{"formula": "EuLi2GeS4", "sg": "I-42m", "xc": "HSE06+D3", "remark": "in its own antiferromagnetic order", "total magnetic moment per atom [Bohr magnetons per atom]": 0.00}